Calculated properties

* wet-etch step in which aqueous OH⁻ breaks the Zr-O bond of the ZrO2 cluster model Zr(OH)3-OZr(OH)3, microsolvated by 3 additional H2O, c(etchant) = 1 mol/L, bond hydrolysis: ωB97M-V/C-PCM//B3LYP-D4 (remark: this method missed its lab check; the metal has fewer neighbors than in many solids, so may react far more easily than its film; the metal may hold too few waters; ωB97M-V's barriers on metals are below measured ones; forms with a further bridge, which can be much lower, were left out) effective activation Gibbs energy at 25 °C (maximum rise above the lowest preceding minimum, reactants included) 57.7 kJ mol⁻¹, log10 of the pseudo-first-order Eyring rate constant per bond in s⁻¹ at 25 °C and 1 mol/L etchant 2.7
* Si–C bond-breaking reaction of Si(OH)3-CH2Si(OH)3 (a cluster modeling SiC or SiCO) with OH⁻ in water, 1 M etchant, 3 more waters treated explicitly, associative channel: PBE0-D3(BJ)/SMD//B3LYP-D4 (remark: this method missed its lab check) effective activation Gibbs energy at 25 °C (maximum rise above the lowest preceding minimum, reactants included) 107.1 kJ mol⁻¹, log10 of the pseudo-first-order Eyring rate constant per bond in s⁻¹ at 25 °C and 1 mol/L etchant -6.0